[DFT (PBE)] Ag2Hg (P6/mmm), on the lattice of Ag2Bi: nearest-neighbor distance averaged over all atoms = 2.978 angstrom, mean Hg-site bond distance (CN = 14) = 3.271 angstrom
[DFT (PBEsol)] γ-SnF2 (P4_12_12, #92), (001) biaxial strain, ε = +2%: lattice strain Δd/d0 of the (001) planes = -0.964 %